Calculated properties

r²SCAN+rVV10 run on amorphous SiO2 with 4.1 OH per nm², reaction O-H* + (O)2BCl* → (O)3B* + HCl (later ligand exchange; following O-H* + BCl3 → O-BCl2* + HCl and then O-H* + O-BCl2* → (O)2BCl* + HCl; the grafted B is bonded to two O of the surface), 1.45 nm² cell (remark: may be largely strain; one patch of a glass that a learned potential made) finished: B-O bond length of the newly formed bond in the product = 1.39 Å
r2SCAN meta-GGA run on polar Pca2₁ phase of HfO2 with 6.25 cat.% Si, (111) film at -1% biaxial strain, one quasi-random Hf30Si2O64 cell (remark: not checked against measurements; the polar phase is strongly distorted) finished: average clamped static dielectric constant = 23.8, film k value (static, out-of-plane, fixed strain) = 23.5, ε_∞ (mean) = 4.60, low-frequency dielectric constant along [100], the long axis, at constant strain = 18.4, static dielectric constant along b at fixed strain = 26.1, polar-axis (c) static dielectric constant, strain-clamped = 26.8